Computed values

Q: What does revPBE give for Au1 Gd2 Sn4 (No. 115)?
A: The average DOS within approximately ±0.2 eV of the Fermi level is 0.438 states/eV per atom, the spin polarization near E_F is -2.82 % and the maximum atom-resolved spin moment is 7.120 Bohr magnetons.

Task: estimate the revPBE result for barium monogermanide (No. 63) (at the lattice parameters of BaPb).
Answer: average DOS within approximately ±0.2 eV of the Fermi level 0.328 states/eV per atom and mean carrier speed at the Fermi energy 4.693 10⁵ m/s

Task: estimate the WC result for rhombohedral chromium sesquiselenide (ε_biax = +2.4% in the (0001) plane) (remark: doubtful).
Answer: average DOS within approximately ±0.2 eV of the Fermi level 0.185 states/eV per atom and spin polarization near E_F 94.22 %

Q: What does DFT-PBE give for C5 Nb3 Ta2 (No. 71) (+1.5% uniaxial deformation along [100], cell otherwise fixed)?
A: The average DOS within approximately ±0.2 eV of the Fermi level is 0.359 states/eV per atom.

Task: estimate the DFT-PBEsol result for C1 Cr1 S1 (No. 31) (ε_biax = -0.8% in the (001) plane).
Answer: average DOS within approximately ±0.2 eV of the Fermi level 0.638 states/eV per atom, E_strain 1.175 meV atom⁻¹ and ⟨σ_∥⟩ (tension positive) -2.310 GPa

Q: What does DFT-r2SCAN give for Cu1 Ga4 Ru1 (No. 47) (ε_biax = +1.5% in the (001) plane)?
A: The average DOS within approximately ±0.2 eV of the Fermi level is 0.335 states/eV per atom.

Task: estimate the DFT-PBEsol result for rock-salt carborundum.
Answer: average DOS within approximately ±0.2 eV of the Fermi level 0.140 states/eV per atom

Q: What does DFT-PBE give for C1 Hf2 N2 V1 (No. 71) (ε_biax = +2.4% in the (001) plane) (remark: doubtful)?
A: The average DOS within approximately ±0.2 eV of the Fermi level is 0.503 states/eV per atom, the E_strain is 21.43 meV atom⁻¹ and the ⟨σ_∥⟩ (tension positive) is 12.59 GPa.

Q: What does DFT (LDA) give for an atomically thin sheet of I1 N1 W1?
A: The average DOS within approximately ±0.2 eV of the Fermi level is 0.574 states/eV per atom.

Task: estimate the rev-vdW-DF2 result for C1 Ge2 Si2 Sn1 (No. 119) (+1.6% (001) biaxial strain, out-of-plane dimension fixed) (remark: doubtful).
Answer: average DOS within approximately ±0.2 eV of the Fermi level 0.296 states/eV per atom

Q: What does optB88-vdW give for Hg2 Pd1 Zn1 (No. 25)?
A: The average DOS within approximately ±0.2 eV of the Fermi level is 0.378 states/eV per atom.

Task: estimate the DFT-r2SCAN result for Au2 Cu1 In3 (No. 156).
Answer: average DOS within approximately ±0.2 eV of the Fermi level 0.344 states/eV per atom

Q: What does DFT-r2SCAN give for I1 Ta2 (No. 12)?
A: The average DOS within approximately ±0.2 eV of the Fermi level is 0.802 states/eV per atom and the mean carrier speed at the Fermi energy is 3.927 10⁵ m/s.

Task: estimate the DFT-r2SCAN result for Bi2RuFeO6 (R3).
Answer: average DOS within approximately ±0.2 eV of the Fermi level 0.495 states/eV per atom, spin polarization near E_F 61.10 % and maximum atom-resolved spin moment 3.967 Bohr magnetons

Task: estimate the DFT-PBEsol result for Hf1 N1 Ta1 (No. 157).
Answer: average DOS within approximately ±0.2 eV of the Fermi level 0.394 states/eV per atom

Q: What does revPBE give for Ge1 Si1 (No. 119) (at the lattice parameters of SiSn)?
A: The average DOS within approximately ±0.2 eV of the Fermi level is 0.460 states/eV per atom.

Q: What does LAK give for rock-salt TaC (Fm-3m)?
A: The average DOS within approximately ±0.2 eV of the Fermi level is 0.302 states/eV per atom and the mean carrier speed at the Fermi energy is 10.18 10⁵ m/s.

Task: estimate the LAK result for Mg4 N4 V1 (No. 215) (ε_biax = -2.4% in the (110) plane).
Answer: average DOS within approximately ±0.2 eV of the Fermi level 0.250 states/eV per atom, spin polarization near E_F 100 % and maximum atom-resolved spin moment 1.067 Bohr magnetons

Q: What does LAK give for Ti2Al3 (R-3m) (on the lattice of Co2Al3)?
A: The average DOS within approximately ±0.2 eV of the Fermi level is 0.852 states/eV per atom.

Q: What does RPBE give for an atomically thin sheet of Mo1 O4 Ta1?
A: The average DOS within approximately ±0.2 eV of the Fermi level is 0.296 states/eV per atom.

Task: estimate the DFT (LDA) result for RbGaCuN2 (P-4m2) (on the lattice of RbScCuN2).
Answer: average DOS within approximately ±0.2 eV of the Fermi level 0.539 states/eV per atom

Q: What does DFT-PBE give for Hf1 Se4 Ta1 (No. 10) (+2.25% shear deformation between [010] and [001])?
A: The average DOS within approximately ±0.2 eV of the Fermi level is 0.347 states/eV per atom.

Q: What does DFT-PBE give for Au2 Cu1 Sb2 (No. 139)?
A: The average DOS within approximately ±0.2 eV of the Fermi level is 0.506 states/eV per atom.

Task: estimate the PBEsol+SOC result for Rh1 Ti1 (No. 221) (at the lattice parameters of FeRh).
Answer: average DOS within approximately ±0.2 eV of the Fermi level 1.286 states/eV per atom and mean carrier speed at the Fermi energy 3.675 10⁵ m/s